DFT results

Task: estimate the PBEsol result for an Al2CuPd6(1 0 0) slab in Fmmm, No. 69 (8.0 Å film).
Answer: E_surf 1.78 J/m²

Q: What does PBEsol give for the (100) surface of MnNi3 in I4/mmm (7.0 Å film) (remark: not the ground state)?
A: The electron work function is 4.71 eV.

Task: estimate the rVV10 result for gamma-PdCl2.
Answer: lattice constant a 5.440 Å, lattice parameter b 3.973 Å, c-axis length 6.553 Å, density 4.359 g/cm3, average distance from each atom to its closest neighbor 2.350 Å and ∠(a, c) of the conventional cell 107.4 deg
In the lab, PdCl2 (orthorhombic, Pnnm) shows a density of 4 g/cm³ (291 K).

Task: estimate the HSE06 result for V_Hg⁰ (next to 3 S and 1 Se) in Hg3S2Se in Cm, No. 8 (36-atom cell).
Answer: computed largest E_g near the Fermi energy 0.493 eV and computed HOMO-LUMO energy gap ΔE_HL 0.000 eV

Task: estimate the vdW-DF3-opt2 result for Ga2PtZr in Pnma, No. 62 (remark: doubtful: it includes the strain energy of another functional's geometry).
Answer: formation energy -0.77 eV atom⁻¹

Q: What does PBEsol give for Si_i⁰ in Pt4CaSi2 in P4_2/mnm, No. 136 (28-atom cell, from the pure elements)?
A: The energy of formation is 1.88 eV.

Task: estimate the PET-OMat-S (machine-learned potential) result for Mn_Ti (14-fold site) in Ti3SiC in Cmcm, No. 63 (1 in 18).
Answer: ΔE_sub 1.14 eV

Task: estimate the HSE06 result for a HgNa2K2As2(11-20) slab in R-3m, No. 166 (13.3 Å film).
Answer: computed direct gap E_g,dir 1.024 eV